Calculated properties

| crystal | space group | case | method | remark | change in rigid work of separation per H atom relative to the pure crystal [eV] | rigid-block cohesive strength estimated at the separation of maximum traction in r2SCAN [GPa] | estimated change in peak cohesive stress (σ_max − σ_max,pure)/σ_max,pure at the r2SCAN peak-traction opening [%] |
|---|---|---|---|---|---|---|---|
| MoSi2 | I4/mmm | cleavage through a sheet of interstitial H in the (001) plane, C11b structure, 2.44 H per nm² or 1 per 4 primitive cells of the plane, neutral cell, cut between atomic planes 1.33 Å apart, with Si outermost on both sides | PBEsol on rescaled r2SCAN geometries | not checked against measurements | -0.45 | 35.4 | -1.2 |